First-principles data

sinoite (disilicon dinitride oxide), nitrogen vacancy, net spin 0 μB at charge +1 and 1 μB at charge 0; HISS (remark: the same atoms are lower as another defect; such values missed their lab check); emission width at 0 K (electron capture at charge +1): 0.61 eV; emission width at 0 K (hole capture at charge 0): 0.60 eV
amorphous Al2O3 with 7.2 OH/nm², reaction [CH3O3S]* + MoCl5 → Cl* + [CH3O3S]MoCl4 at a full inhibitor layer of methanesulfonic acid (bound by MeSO3H + OH* → CH3SO3* + H2O; 3.6 per nm²), 1.11 nm² cell; r²SCAN+rVV10 (remark: not checked against measurements; from a constrained structure, not a true saddle; one patch of a glass that a learned potential made; the slab has a lower form; the true top may be higher); transition-state energy (relative to the separated reactants): 0.18 eV; activation barrier (from the adsorbed state): 1.33 eV
outward C diffusion at Rh(100), 1.7 C atoms/nm², from its most stable site up to 2.15 Å deep to that on the surface; BEEF-vdW + harmonic transition-state theory on rescaled rev-vdW-DF2 geometries and vibrations; log10 of the rate constant in s⁻¹ (200 °C): 7.5; log10 of the rate constant in s⁻¹ (300 °C): 8.5; log10 of the rate constant in s⁻¹ (400 °C): 9.2
rutile-type TiO2–GeO2 superlattice with (110) interfaces, 1 and 3 cation planes in turn, stress-free, space group Pmm2, the ideal rutile cell's axes a ≤ b, single domain at 0 K and fixed strain; PBEsol (remark: the same calculation in r2SCAN+rVV10 missed its lab check; functionals disagree on whether it's polar; the cell is polar, so this may be a frozen ferroelectric's response; undoped rutile TiO2 comes out much too soft); lowest principal static permittivity: 20.8; middle principal static permittivity: 29.1; highest principal static permittivity: 53.0
the gas-phase dissociation 1-C4H8 → CH3CH2CHCH + H, parent molecule: 1-butene; r²SCAN-D4//ωB97X-D3(BJ) (remark: not checked against measurements); bond dissociation energy at 0 K: 4.49 eV
diamond cubic Si [Fd-3m], interstitial N next to interstitial O, charge -1, Cs symmetry, local vibrational mode: the 4th highest of 5; r²SCAN; harmonic wavenumber: 645 cm-1; harmonic wavenumber (¹⁸O in place of ¹⁶O at the defect's O): 639 cm-1
an isolated pair of neutral Ti and Cd atoms, lowest electronic state found, positive if the Cd end is positive; scalar-relativistic r²SCAN (remark: the basis may hold a barely bound electron too tightly); dipole moment (0.25 Å apart): 0.84 D
amorphous In-Ga-Zn oxide (In:Ga:Zn = 1:3:2), Zn atom (bonded to 4 O at 1.98 to 2.12 Å), defect-free, quenched sample 2; r²SCAN (remark: such values missed their lab check; a learned potential made the glass); quadrupole coupling C_Q of ⁶⁷Zn: -20.3 MHz; field-gradient asymmetry η: 0.31
interstitial hydrogen in amorphous indium zinc oxide (In:Zn = 1:1), 162-atom sample no. 2; HSE06 (relaxed in HSE06) + transition-state theory with r²SCAN prefactors (remark: a learned potential made the glass; the activation energy is too high, to judge by measurements); activation energy of the defect's diffusivity (charge +1, 100 to 400 °C): 1.07 eV; log10 of the diffusivity's Arrhenius prefactor in cm²/s (charge +1, 100 to 400 °C): -2.5
the reaction MoF6(g) + 3/4 Si2Cl6(g) + 9/4 H2(g) → Mo(s) + 3/2 SiF4(g) + 9/2 HCl(g); ωB97M(2) with measured sublimation enthalpies (remark: the same calculation in ωB97M-V missed its lab check); reaction enthalpy at 298 K: -4.79 eV
amorphous SiO2 on rutile SnO2(101), Sn atom (bonded to 6 O at 2.05 to 2.08 Å; 6.4 Å into the rutile SnO2 from the interface) in a stack; HSE06 ΔSCF (remark: atoms' shifts narrowly missed their lab check; one small model of the interface); core-level Sn 3d binding-energy shift (relative to the mean line inside the rutile SnO2): 0.06 eV
the reaction CH3C(CH)CHC(CH3)CH2O* + O* → CH3C(C)CHC(CH3)CH2O* + OH* on Ru(10-11); optB88-vdW//rev-vdW-DF2 (remark: the same calculation in rev-vdW-DF2 missed its lab check); activation barrier from the separately adsorbed reactants: 1.31 eV